Simulation summary

1. MoS2Se2W (No. 187), +1.5% uniaxial deformation along [1-100], cell otherwise fixed: PBE+D3(BJ) (remark: without LO-TO splitting) highest zone-center phonon frequency 420 cm⁻¹
2. CGeHf2 (No. 44): LAK (remark: doubtful: it includes the strain energy of another functional's geometry) formation energy -0.07 eV per atom